Calculated properties

Fe$_{3}$GaAl$_{2}$ [P4/mmm, #123], -3.6% biaxial strain in the (001) plane, other dimensions held / PBEsol+DMFT / highest long-lived on-site d-electron moment in the paramagnetic (PM) phase: 0.541 μB / maximum short-time (τ = 0) d-shell moment: 1.709 μB / quasiparticle mass enhancement 1/Z: 1.666
VRu$_{2}$ [Immm, #71], -1.6% biaxial strain in the (100) plane / PBEsol+DMFT / highest long-lived on-site d-electron moment in the paramagnetic (PM) phase: 0.318 μB / maximum short-time (τ = 0) d-shell moment: 1.855 μB / quasiparticle mass enhancement 1/Z: 1.263
Sr$_{2}$AuNi$_{2}$ [Immm, #71] / PBEsol+DMFT / highest long-lived on-site d-electron moment in the paramagnetic (PM) phase: 0.123 μB / maximum short-time (τ = 0) d-shell moment: 0.922 μB / quasiparticle mass enhancement 1/Z: 1.398
LaPdMnGe$_{2}$ [I-4m2, #119], at 5 GPa / PBEsol+DMFT / highest long-lived on-site d-electron moment in the paramagnetic (PM) phase: 3.200 μB / maximum short-time (τ = 0) d-shell moment: 3.422 μB
Pt$_{2}$Pd$_{3}$ [I4/mmm, #139], +1% biaxial strain in the (110) plane / PBEsol+DMFT / highest long-lived on-site d-electron moment in the paramagnetic (PM) phase: 0.102 μB / maximum short-time (τ = 0) d-shell moment: 0.783 μB / quasiparticle mass enhancement 1/Z: 1.094
LaNiPdAs$_{2}$ [F222, #22] / PBEsol+DMFT / highest long-lived on-site d-electron moment in the paramagnetic (PM) phase: 0.059 μB / maximum short-time (τ = 0) d-shell moment: 0.975 μB / quasiparticle mass enhancement 1/Z: 1.198
RhGeO$_{4}$ [Cmmm, #65], +1% uniaxial strain along [010] / PBEsol+DMFT / highest long-lived on-site d-electron moment in the paramagnetic (PM) phase: 0.409 μB / maximum short-time (τ = 0) d-shell moment: 1.358 μB / quasiparticle mass enhancement 1/Z: 1.565
CrIrTe [Cmcm, #63] / PBEsol+DMFT / highest long-lived on-site d-electron moment in the paramagnetic (PM) phase: 0.241 μB / maximum short-time (τ = 0) d-shell moment: 2.007 μB / quasiparticle mass enhancement 1/Z: 1.249
ordered MnFeHf$_{0.5}$Zr$_{0.5}$Si$_{2}$ [C222, #21], +3.6% shear strain between [010] and [001] / PBEsol+DMFT / highest long-lived on-site d-electron moment in the paramagnetic (PM) phase: 2.524 μB / maximum short-time (τ = 0) d-shell moment: 2.915 μB
Ni$_{3}$Zn$_{3}$Si [R-3m, #166] / PBEsol+DMFT / highest long-lived on-site d-electron moment in the paramagnetic (PM) phase: 0.043 μB / maximum short-time (τ = 0) d-shell moment: 0.907 μB / quasiparticle mass enhancement 1/Z: 1.157
Ti2NbPt [Fm-3m] / PBEsol+DMFT / highest long-lived on-site d-electron moment in the paramagnetic (PM) phase: 0.263 μB / maximum short-time (τ = 0) d-shell moment: 1.760 μB / quasiparticle mass enhancement 1/Z: 1.161
HfV2O4 [I41/amd] / PBEsol+DMFT / highest long-lived on-site d-electron moment in the paramagnetic (PM) phase: 2.793 μB / maximum short-time (τ = 0) d-shell moment: 2.906 μB
GeTiO4 [Cc], -2% biaxial strain in the (100) plane / PBEsol+DMFT / highest long-lived on-site d-electron moment in the paramagnetic (PM) phase: 0.000 μB / maximum short-time (τ = 0) d-shell moment: 1.202 μB
Ta$_{3}$Mo$_{3}$Pt$_{2}$ [R32, #155] / PBEsol+DMFT / highest long-lived on-site d-electron moment in the paramagnetic (PM) phase: 0.163 μB / maximum short-time (τ = 0) d-shell moment: 1.762 μB / quasiparticle mass enhancement 1/Z: 1.082
TiMnTe$_{4}$ [P-3m1, #164], at 1 GPa / PBEsol+DMFT / highest long-lived on-site d-electron moment in the paramagnetic (PM) phase: 3.034 μB / maximum short-time (τ = 0) d-shell moment: 3.278 μB
NiPtGe [F-43m, #216], on the lattice of PdPtGe / PBEsol+DMFT / highest long-lived on-site d-electron moment in the paramagnetic (PM) phase: 0.120 μB / maximum short-time (τ = 0) d-shell moment: 0.998 μB / quasiparticle mass enhancement 1/Z: 1.357
PdGaO$_{2}$ [R-3m, #166] / PBEsol+DMFT / highest long-lived on-site d-electron moment in the paramagnetic (PM) phase: 0.078 μB / maximum short-time (τ = 0) d-shell moment: 0.883 μB / quasiparticle mass enhancement 1/Z: 1.280
Ta$_{2}$Zr$_{3}$VN$_{6}$ [P-6m2, #187] / PBEsol+DMFT / highest long-lived on-site d-electron moment in the paramagnetic (PM) phase: 0.543 μB / maximum short-time (τ = 0) d-shell moment: 1.847 μB / quasiparticle mass enhancement 1/Z: 1.172
molybdenum monoarsenide (MoAs) [P-6m2, #187] / PBEsol+DMFT / highest long-lived on-site d-electron moment in the paramagnetic (PM) phase: 0.043 μB / maximum short-time (τ = 0) d-shell moment: 1.747 μB / quasiparticle mass enhancement 1/Z: 1.117
TiSiTa$_{2}$C$_{4}$ [P2/m, #10] / PBEsol+DMFT / highest long-lived on-site d-electron moment in the paramagnetic (PM) phase: 0.000 μB / maximum short-time (τ = 0) d-shell moment: 1.488 μB / quasiparticle mass enhancement 1/Z: 1.020
ordered Hf$_{0.5}$Ti$_{0.5}$N [Pmma, #51] / PBEsol+DMFT / highest long-lived on-site d-electron moment in the paramagnetic (PM) phase: 0.088 μB / maximum short-time (τ = 0) d-shell moment: 1.444 μB / quasiparticle mass enhancement 1/Z: 1.138
VCo [Pm-3m] / PBEsol+DMFT / highest long-lived on-site d-electron moment in the paramagnetic (PM) phase: 0.748 μB / maximum short-time (τ = 0) d-shell moment: 1.959 μB / quasiparticle mass enhancement 1/Z: 2.061
ordered Nb$_{0.5}$Ta$_{1.5}$Si [Fmm2, #42] / PBEsol+DMFT / highest long-lived on-site d-electron moment in the paramagnetic (PM) phase: 0.077 μB / maximum short-time (τ = 0) d-shell moment: 1.723 μB / quasiparticle mass enhancement 1/Z: 1.026
CsCl-type VFe / PBEsol+DMFT / highest long-lived on-site d-electron moment in the paramagnetic (PM) phase: 0.746 μB / maximum short-time (τ = 0) d-shell moment: 1.877 μB / quasiparticle mass enhancement 1/Z: 1.911
CoTeI [Pmmn, #59], +2.4% uniaxial strain along [100] / PBEsol+DMFT / highest long-lived on-site d-electron moment in the paramagnetic (PM) phase: 0.199 μB / maximum short-time (τ = 0) d-shell moment: 1.364 μB / quasiparticle mass enhancement 1/Z: 1.530
Ta$_{2}$Ru$_{3}$VN$_{6}$ [P-6m2, #187] / PBEsol+DMFT / highest long-lived on-site d-electron moment in the paramagnetic (PM) phase: 0.239 μB / maximum short-time (τ = 0) d-shell moment: 1.690 μB / quasiparticle mass enhancement 1/Z: 1.169
Sr$_{2}$CoPdN [P4/mmm, #123] / PBEsol+DMFT / highest long-lived on-site d-electron moment in the paramagnetic (PM) phase: 1.541 μB / maximum short-time (τ = 0) d-shell moment: 1.931 μB
monoclinic MgMn3SeSTe2 [Pm] / PBEsol+DMFT (remark: not the ground state) / highest long-lived on-site d-electron moment in the paramagnetic (PM) phase: 4.818 μB / maximum short-time (τ = 0) d-shell moment: 4.837 μB
Ti$_{2}$GaN [R-3m, #166] / PBEsol+DMFT / highest long-lived on-site d-electron moment in the paramagnetic (PM) phase: 0.062 μB / maximum short-time (τ = 0) d-shell moment: 1.548 μB / quasiparticle mass enhancement 1/Z: 1.192
ordered NbSe$_{0.75}$S$_{1.25}$ [Cm, #8] / PBEsol+DMFT / highest long-lived on-site d-electron moment in the paramagnetic (PM) phase: 0.191 μB / maximum short-time (τ = 0) d-shell moment: 1.696 μB / quasiparticle mass enhancement 1/Z: 1.126
CoNi3Ag2 [P2/m], on the lattice of CoNi3Cu2 / PBEsol+DMFT / highest long-lived on-site d-electron moment in the paramagnetic (PM) phase: 1.046 μB / maximum short-time (τ = 0) d-shell moment: 1.634 μB / quasiparticle mass enhancement 1/Z: 2.463
cobalt phosphoselenide (CoPSe) [P2$_{1}$3, #198] / PBEsol+DMFT / highest long-lived on-site d-electron moment in the paramagnetic (PM) phase: 0.047 μB / maximum short-time (τ = 0) d-shell moment: 1.325 μB